Calculated properties

Within r²SCAN, an In atom (bonded to 6 O; 2.68 Å from the defect) at an O vacancy holding two H (charge +2; as one H on metal and a hydroxyl; the missing O was bonded to 4 In; nearest metals In at 2.1 Å, In at 2.2 Å, In at 2.3 Å, In at 2.7 Å and In at 3.6 Å) in a-InGaZnO (In:Ga:Zn = 4:1:1) (remark: not checked against measurements; a learned potential made the glass; includes a lasting rearrangement of the glass; without the cell's charged background, about 0.2 eV higher per unit of positive charge; with the core hole its sign may differ) is found to have an initial-state ΔBE(In 1s) vs. the In mean in the defect-free film of 0.16 eV and an initial-state indium 1s core-electron binding energy minus that of the same atom without the defect of 0.23 eV.